First-principles data

With r²SCAN-D4/SMD//B3LYP-D4, we obtain for the aqueous cleavage of the Si-Si bond of Si(OH)3-SiH2PH2 (a cluster model of phosphorus-doped silicon) by water (associative route in pure H₂O, 3 explicit waters in addition to the reactants) (remark: this method missed its lab check; the change with temperature is unreliable) a log₁₀(k_TST/s⁻¹) per bond (pure H₂O, 80 °C) of -1.6 and a log₁₀(k_TST/s⁻¹) per bond (pure H₂O, 160 °C) of -0.6.
With r²SCAN-D4/SMD//B3LYP-D4, we obtain for HF₂⁻-mediated Ge–Si bond scission in the SiGe model cluster Ge(SiH₃)(OH)₂-SiH₃ in water (6 added explicit waters, c(etchant) = 1 mol/L, along the associative path) (remark: this method missed its lab check; the change with temperature is unreliable; ωB97M-V's barriers for Ge and SiGe are far above those from measured etch rates) a lg(k/s⁻¹) per bond from Eyring theory at 80 °C and c(etchant) = 1 mol/L of -8.5.
With r²SCAN-D4/SMD//B3LYP-D4, we obtain for the aqueous cleavage of the B-O bond of B(OH)F-OSi(OH)₃ (a cluster model of borosilicate glass) by OH⁻ with N(CH₃)₄⁺ (3 additional explicit water molecules, 1 M preassociated etchant, associative pathway) (remark: this method missed its lab check; the change with temperature is unreliable) a log10 of the pseudo-first-order Eyring rate constant per bond in s⁻¹ at 80 °C and 1 mol/L preassociated etchant of 5.1.
With r²SCAN-D4/SMD//B3LYP-D4, we obtain for the aqueous cleavage of the Ga-N bond of Ga(OH)F(H2O)-NHGa(OH)2(H2O) (a cluster model of GaN) by HF2⁻ (3 further explicit waters, etchant at 1 mol/L, a path on which the metal first binds the new group) (remark: this method missed its lab check; the change with temperature is unreliable; the metal has fewer neighbors than in many solids, so may react far more easily than its film; the metal may hold too few waters; ωB97M-V's barriers on metals are below measured ones; forms with a further bridge, which can be much lower, were left out) a lg(k/s⁻¹) per bond from Eyring theory at 80 °C and c(etchant) = 1 mol/L of 3.1.
With PBE0-D3(BJ)/SMD//B3LYP-D4, we obtain for oxalic-acid-induced rupture of the W-O linkage in the WO₂(OH)-OWO₂OH cluster (a model of WO₃) in aqueous solution (explicit solvation by 3 further H2O, 1 mol dm⁻³ etchant, mechanism in which the metal first coordinates the new ligand) (remark: this method missed its lab check; the change with temperature is unreliable; the metal has fewer neighbors than in many solids, so may react far more easily than its film; the metal may hold too few waters; ωB97M-V's barriers on metals are below measured ones; forms with a further bridge, which can be much lower, were left out) a lg(k/s⁻¹) per bond from Eyring theory at 80 °C and c(etchant) = 1 mol/L of 6.8.
Calculations on the aqueous oxidation of the Ge-H bond of Ge(SiH3)3-H (a cluster model of SiGe) by H2O2 with HCl (3 further explicit waters, etchant at 1 mol/L, its parts already together, one-step oxidation) with PBE0-D3(BJ)/SMD//B3LYP-D4 (remark: this method missed its lab check; the change with temperature is unreliable; ωB97M-V's barriers for Ge and SiGe are far above those from measured etch rates) yield a log10 of the pseudo-first-order Eyring rate constant per bond in s⁻¹ at 80 °C and 1 mol/L preassociated etchant of -4.0.
Calculations on the aqueous cleavage of the In-N bond of InF2(H2O)-NHIn(OH)2(H2O) (a cluster model of InN) by acid hydrolysis with H3O⁺ (3 further explicit waters, etchant at 1 mol/L, hydrolysis) with ωB97M-V/C-PCM//B3LYP-D4 (remark: this method missed its lab check; the change with temperature is unreliable; the metal has fewer neighbors than in many solids, so may react far more easily than its film; the metal may hold too few waters; ωB97M-V's barriers on metals are below measured ones; forms with a further bridge, which can be much lower, were left out) yield a lg(k/s⁻¹) per bond from Eyring theory at 80 °C and c(etchant) = 1 mol/L of 2.5 and a lg(k/s⁻¹) per bond from Eyring theory at 160 °C and c(etchant) = 1 mol/L of 4.6.
Calculations on the aqueous cleavage of the Si-O bond of Si(OSi(OH)3)2F-OSi(OH)3 (a cluster model of SiO2) by OH⁻ (3 further explicit waters, etchant at 1 mol/L, associative path) with LC-ωPBE-D3(BJ)/SMD//B3LYP-D4 (remark: this method missed its lab check; the change with temperature is unreliable; rough, as its top isn't a saddle) yield a lg(k/s⁻¹) per bond from Eyring theory at 80 °C and c(etchant) = 1 mol/L of 4.3.
With r²SCAN-D4/SMD//B3LYP-D4, we obtain for the aqueous cleavage of the Si-N bond of SiF3-NHSi(NH2)3 (a cluster model of silicon nitride) by water (helped by H3PO4) (3 further explicit waters, etchant at 1 mol/L, associative path) (remark: this method missed its lab check; the change with temperature is unreliable; ωB97M-V's Si-N barriers are far below those from measured etch rates) a lg(k/s⁻¹) per bond from Eyring theory at 80 °C and c(etchant) = 1 mol/L of 10.4 and a lg(k/s⁻¹) per bond from Eyring theory at 160 °C and c(etchant) = 1 mol/L of 9.4.
Calculations on the aqueous cleavage of the Si-O bond of SiH₂(GeH₃)-OH (a cluster model of SiGe) by OH⁻ (3 added explicit waters, c(etchant) = 1 mol/L, along the associative path) with r²SCAN-D4/SMD//B3LYP-D4 (remark: this method missed its lab check; the change with temperature is unreliable) yield a lg(k/s⁻¹) per bond from Eyring theory at 80 °C and c(etchant) = 1 mol/L of 4.6.
With DLPNO-CCSD(T)/CBS//B3LYP-D4 plus ωB97M-V/SMD solvation, we obtain for the aqueous oxidation of the Si-C bond in Si(OH)F₂-CH₃, a cluster model of a low-k organosilicate, by H₂O₂ with F⁻ (3 extra waters included explicitly, relative to the preassociated etchant at 1 M, multistep oxidation path) (remark: this method missed its lab check; the change with temperature is unreliable) a log10 of the pseudo-first-order Eyring rate constant per bond in s⁻¹ at 80 °C and 1 mol/L preassociated etchant of -6.5.
Calculations on the aqueous reaction in which H₂SO₅ oxidizes the germanium cluster model Ge(GeH₃)₃-H at its Ge–H bond (one-step oxidation by 1 molar preassociated etchant with 3 added explicit waters) with ωB97M-V/C-PCM//B3LYP-D4 (remark: this method missed its lab check; the change with temperature is unreliable; B3LYP-D4 and ωB97M-V disagree, so the saddle may be misplaced; probably too high, as this functional overestimates saddles with a long O-O bond; ωB97M-V's barriers for Ge and SiGe are far above those from measured etch rates) yield a log10 of the pseudo-first-order Eyring rate constant per bond in s⁻¹ at 80 °C and 1 mol/L preassociated etchant of -10.5 and a log10 of the pseudo-first-order Eyring rate constant per bond in s⁻¹ at 130 °C and 1 mol/L preassociated etchant of -8.7.
Calculations on the hydrolysis of the Si–O bond of Si(CH₃)(OH)₂-OSiH₃ (a low-k organosilicate cluster model) in aqueous solution (no further explicit waters, etchant at 1 mol/L, associative path) with LC-ωPBE-D3(BJ)/SMD//B3LYP-D4 (remark: this method missed its lab check; the change with temperature is unreliable) yield a log₁₀(k_TST/s⁻¹) per bond (pure H₂O, 80 °C) of -10.7 and a log₁₀(k_TST/s⁻¹) per bond (pure H₂O, 160 °C) of -7.2.
Calculations on hydrolytic cleavage of the silicon–oxygen bond of the SiO₂ model compound Si(OSiH₃)F₂-OSiH₃ by H2O in an aqueous medium (without additional explicit water molecules, etchant 1 mol L⁻¹, direct path (no adduct)) with DLPNO-CCSD(T)/CBS//B3LYP-D4 plus ωB97M-V/SMD solvation (remark: this method missed its lab check; the change with temperature is unreliable) yield a log₁₀(k_TST/s⁻¹) per bond (pure H₂O, 80 °C) of -8.6 and a log₁₀(k_TST/s⁻¹) per bond (pure H₂O, 160 °C) of -5.6.
Calculations on the aqueous-phase reaction of HF with the cyclic silicon nitride cluster Si(OH)₂NH(SiH₂NH) that breaks the Si–N bond of Si(OH)₂-NH (direct mechanism with no adduct intermediate, 3 additional explicit waters, etchant concentration 1 mol/L) with r²SCAN-D4/SMD//B3LYP-D4 (remark: this method missed its lab check; the change with temperature is unreliable; ωB97M-V's Si-N barriers are far below those from measured etch rates) yield a lg(k/s⁻¹) per bond from Eyring theory at 80 °C and c(etchant) = 1 mol/L of 8.7.
Calculations on the aqueous cleavage of the Hf-O bond of Hf(OH)3-OHf(OH)3 (a cluster model of HfO2) by H3PO4 (4 further explicit waters, etchant at 1 mol/L, a path on which the metal first binds the new group) with PBE0-D3(BJ)/SMD//B3LYP-D4 (remark: this method missed its lab check; the change with temperature is unreliable; the metal has fewer neighbors than in many solids, so may react far more easily than its film; the metal may hold too few waters; ωB97M-V's barriers on metals are below measured ones; forms with a further bridge, which can be much lower, were left out) yield a lg(k/s⁻¹) per bond from Eyring theory at 80 °C and c(etchant) = 1 mol/L of 6.0 and a lg(k/s⁻¹) per bond from Eyring theory at 160 °C and c(etchant) = 1 mol/L of 7.3.
With r²SCAN-D4/SMD//B3LYP-D4, we obtain for the cleavage of the Si–Si bond in the Si cluster model SiH₂(SiH₃)-SiH₃ by aqueous F⁻ (4 added explicit waters, c(etchant) = 1 mol/L, along the associative path) (remark: this method missed its lab check; the change with temperature is unreliable) a lg(k/s⁻¹) per bond from Eyring theory at 80 °C and c(etchant) = 1 mol/L of -4.9.
Calculations on HF₂⁻-mediated scission of the B–N bond in B(NH₂)₂–NHB(NH₂)₂ in water (boron nitride cluster model) (3 added explicit waters, c(etchant) = 1 mol/L, along the associative path) with r²SCAN-D4/SMD//B3LYP-D4 (remark: this method missed its lab check; the change with temperature is unreliable) yield a lg(k/s⁻¹) per bond from Eyring theory at 80 °C and c(etchant) = 1 mol/L of 3.5.
With ωB97M-V/SMD//B3LYP-D4, we obtain for the aqueous etch step in which acetic acid breaks the Al-N bond of the AlN model cluster Al(OH)₂(H₂O)-NHAl(OH)₂(H₂O) (explicit solvation by 3 further H2O, 1 mol dm⁻³ etchant, mechanism in which the metal first coordinates the new ligand) (remark: this method missed its lab check; rough, as its top isn't a saddle; the metal has fewer neighbors than in many solids, so may react far more easily than its film; the metal may hold too few waters; ωB97M-V's barriers on metals are below measured ones; forms with a further bridge, which can be much lower, were left out) a lg(k/s⁻¹) per bond from Eyring theory at 25 °C and c(etchant) = 1 mol/L of 4.3.
With ωB97M-V/C-PCM//B3LYP-D4, we obtain for Si(OH)F₂-NHSiH₃ + HO₂⁻ (O-O intact) in aqueous solution, Si-N bond cleavage (silicon nitride cluster model) (3 added explicit waters, c(etchant) = 1 mol/L, along the associative path) (remark: this method missed its lab check; the change with temperature is unreliable; a deeper minimum may come first, from which it would be higher; ωB97M-V's Si-N barriers are far below those from measured etch rates) a lg(k/s⁻¹) per bond from Eyring theory at 80 °C and c(etchant) = 1 mol/L of 6.2.
Calculations on the aqueous cleavage of the Sc-O bond of Sc(OH)F(H2O)-OSc(OH)2(H2O) (a cluster model of Sc2O3) by water (3 further explicit waters, in pure water, hydrolysis) with r²SCAN-D4/SMD//B3LYP-D4 (remark: this method missed its lab check; the change with temperature is unreliable; the metal has fewer neighbors than in many solids, so may react far more easily than its film; the metal may hold too few waters; ωB97M-V's barriers on metals are below measured ones; forms with a further bridge, which can be much lower, were left out) yield a log₁₀(k_TST/s⁻¹) per bond (pure H₂O, 80 °C) of 7.6 and a log₁₀(k_TST/s⁻¹) per bond (pure H₂O, 160 °C) of 8.4.
With ωB97M-V/SMD//B3LYP-D4, we obtain for the aqueous oxidation of the Si-Si bond of SiH(OSiH3)2-SiH3 (a cluster model of silicon's native oxide) by HO2⁻ (extra explicit H2O: 3, etchant: 1 mol/L, reaction type: multistep oxidation) (remark: this method missed its lab check; the change with temperature is unreliable) a lg(k/s⁻¹) per bond from Eyring theory at 80 °C and c(etchant) = 1 mol/L of 7.8.
With ωB97M-V/C-PCM//B3LYP-D4, we obtain for the aqueous cleavage of the Sn-O bond of Sn(CH3)(OH)2-OSn(OH)2CH3 (a cluster model of a tin-oxo resist) by water (neat H₂O, hydrolytic route, 3 added explicit H₂O) (remark: this method missed its lab check; the change with temperature is unreliable; the metal has fewer neighbors than in many solids, so may react far more easily than its film; the metal may hold too few waters; ωB97M-V's barriers on metals are below measured ones; forms with a further bridge, which can be much lower, were left out) a log₁₀(k_TST/s⁻¹) per bond (pure H₂O, 80 °C) of 9.5 and a log₁₀(k_TST/s⁻¹) per bond (pure H₂O, 160 °C) of 10.1.
Calculations on Si–Ge bond scission in aqueous SiH₂(OH)-GeH₃, a molecular model of SiGe, by H2O with the aid of NH₃ (3 added explicit waters, c(etchant) = 1 mol/L, along the associative path) with ωB97M-V/C-PCM//B3LYP-D4 (remark: this method missed its lab check; the change with temperature is unreliable; ωB97M-V's barriers for Ge and SiGe are far above those from measured etch rates) yield a lg(k/s⁻¹) per bond from Eyring theory at 80 °C and c(etchant) = 1 mol/L of 3.5.